[r²SCAN] ReSi on a Si(111) substrate, with interfacial Al: interfacial energy σ = 0.75 J/m²
[r²SCAN+rVV10] I4/mmm Sr2TiO4(001) on I41/amd In2S3(001): work of separation (WoS) = 1.05 J/m², closest atomic contact across the interface = 2.21 Å, interface dipole potential = -3.38 eV
[r²SCAN] Mo in Cu: composition dependence of the stacking fault energy ∂γ_SFE/∂c = 0.808 mJ/m² per at.%, γ_SFE (pure host metal) = 51.074 mJ/m², volume change per solute atom = 5.629 Å³
[HSE06 + SOC] Hg0.125Mg0.875S0.5625Te0.4375/InAs heterostructure, coherently strained to (110)-oriented InAs: E_v(first layer) - E_v(second layer) = -0.883 eV, calculated E_g(first layer) = 2.156 eV, calculated E_g(second layer) = 0.300 eV
[r²SCAN+rVV10] film of hexagonal C(0001) on rhombohedral BaNiF6(11-20): closest atomic contact across the interface = 2.68 Å, interface dipole potential = -3.08 eV
[r²SCAN+rVV10] film of orthorhombic Ru5Si3(110) on orthorhombic MoO3(100) (remark: this method failed a lab check: work of separation): work of separation (WoS) = 1.58 J/m²
[r²SCAN+rVV10] film of B2 PrHg(111) on trigonal PtS2(0001) (remark: this method failed a lab check: work of separation): work of separation (WoS) = 1.54 J/m²
[r²SCAN+rVV10 with HSE06 band edges] I-42d CuGaTe2(110) on F-43m InP(110) (remark: this method missed its lab check): E_c(film) - E_c(substrate) = 0.48 eV